| crystal | space group | theory | result |
|---|---|---|---|
| Mg2VO2(BO3) | #55 | r2SCAN+U | mean Bader charge (Mg) 1.76 e; mean Bader charge (V) 1.94 e; mean Bader charge (B) 2.41 e; mean Bader charge (O) -1.57 e |
| CaY3Au4 | #166 | r2SCAN | mean Bader charge (Ca) 1.37 e; mean Bader charge (Y) 1.74 e; mean Bader charge (Au) -1.65 e |
| PtIr2(NH3)10Cl10 | #12 | r2SCAN+rVV10 | mean Bader charge (Pt) 1.07 e; mean Bader charge (Ir) 1.22 e; mean Bader charge (N) -1.10 e; mean Bader charge (H) 0.43 e; mean Bader charge (Cl) -0.55 e |
| La8Ag2Al | #12 | r2SCAN | mean Bader charge (La) 0.56 e; mean Bader charge (Ag) -1.37 e; mean Bader charge (Al) -1.71 e |
| Ag5SF5 | #12 | r2SCAN | mean Bader charge (Ag) 0.83 e; mean Bader charge (S) -0.49 e; mean Bader charge (F) -0.73 e |
| CaFeP2O7 | #14 | r2SCAN+U | mean Bader charge (Ca) 1.66 e; mean Bader charge (Fe) 1.57 e; mean Bader charge (P) 3.88 e; mean Bader charge (O) -1.57 e |
| NiGa(BO3)2 | #2 | r2SCAN+U | mean Bader charge (Ni) 1.55 e; mean Bader charge (Ga) 2.07 e; mean Bader charge (B) 2.42 e; mean Bader charge (O) -1.41 e |
| RbEuHgSe3 | Cmcm | r2SCAN+rVV10 | mean Bader charge (Rb) 0.82 e; mean Bader charge (Eu) 1.66 e; mean Bader charge (Hg) 0.23 e; mean Bader charge (Se) -0.90 e |
| Ir2Pt | #164 | r2SCAN | mean Bader charge (Ir) 0.05 e; mean Bader charge (Pt) -0.10 e |
| Ag2V2O7 | #12 | r2SCAN | mean Bader charge (Ag) 1.12 e; mean Bader charge (V) 2.27 e; mean Bader charge (O) -0.97 e |
| Ca2Ni3AgAs4 | P-4m2 | r2SCAN | mean Bader charge (Ca) 1.43 e; mean Bader charge (Ni) -0.10 e; mean Bader charge (Ag) -0.10 e; mean Bader charge (As) -0.62 e |
| Ti6ON | #163 | r2SCAN | mean Bader charge (Ti) 0.56 e; mean Bader charge (O) -1.48 e; mean Bader charge (N) -1.90 e |